At the BEEF-vdW level, a neutral C interstitial in Sc8CS4 (space group R-3m) (26-atom cell) shows an electronic density of states near the Fermi level (within about 0.4 eV) of 0.521 states/eV per atom. According to r2SCAN+D3(BJ), a Ta atom occupying a Zr lattice site (Ta_{Zr}) in ordered BaZr0.5Ti0.5O3 (space group P4mm, tetragonal) (sublattice concentration 1/4) has a ΔE_sub of 1.9 eV. At the r2SCAN level, RuCd6 (space group Fm-3m, cubic) shows an electronic density of states near the Fermi level (within about 0.4 eV) of 0.408 states/eV per atom. At the r2SCAN level, a neutral vacancy on the Nb sublattice (V_{Nb}) (site 1 of 2) in TiNb4WC4 (space group P-1, triclinic) (30 atoms per supercell, pure elements as reference) shows an energy of formation of 4.3 eV. At the BEEF-vdW level, La3InO3 (space group C2/m, monoclinic) (remark: doubtful) shows an electronic density of states near the Fermi level (within about 0.4 eV) of 0.315 states/eV per atom. According to PBEsol, a neutral vacancy on the C sublattice (V_{C}) in a sheet of CBiO3 (supercell of 40 atoms) (remark: doubtful) has a WF of 5.0 eV. According to HSEsol, the (010) surface of TlF3 (space group Pnma) (10.6 Å film) has a theoretical smallest valence-to-conduction band gap at the same k-point of 3.431 eV. At the mBEEF level, NaAuI3(100) surface (space group C2/m, monoclinic) (11.0 Å slab) shows a conduction band minimum below the vacuum level of 5.4 eV. According to rVV10, Te substituting for S (site 3 of 3) in Ta2WS5Se (space group Cm) (1 in 20) has a ΔE_sub of 1.5 eV. According to PBEsol, a neutral vacancy on the Ag sublattice (V_{Ag}) in Mo5RuAgAl (space group Pmm2, orthorhombic) (32 atoms per supercell, pure elements as reference) has an energy of formation of 1.4 eV. According to PET-OMat-S (machine-learned potential), ordered ZrSiTe0.5Se0.25S0.25 (space group I4mm, tetragonal) has a speed of sound (shear waves, polycrystal) of 3.011 km/s and a Θ_D (elastic) of 362.1 K. At the HSE06 level, Cd3HgSe4 (space group Amm2) shows a hole eff. mass (directional harmonic avg.) of 0.196 m₀. According to optPBE-vdW, neutral Co on the Sc site (Co_{Sc}) in ScHfIrCo (space group F-43m, cubic) (32 atoms per supercell, pure elements as reference) (remark: doubtful: it includes the strain energy of another functional's geometry) has an energy of formation of 2.0 eV. At the r2SCAN level, Na3Sr2CaSb2Bi(010) surface (space group Amm2, orthorhombic) (20.9 Å slab) shows an IP of 2.8 eV. According to HSE06, the (100) surface of Mg4RhNi (space group I422) (9.3 Å film) has a WF of 3.4 eV. According to PBEsol, a neutral vacancy on the Ba sublattice (V_{Ba}) (site 1 of 2) in Ba3In2WO9 (space group P-3m1, trigonal) (supercell of 45 atoms) has a total magnetization of the cell of 2 μB and a highest spin magnetic moment among all atomic sites of 0.271 μB.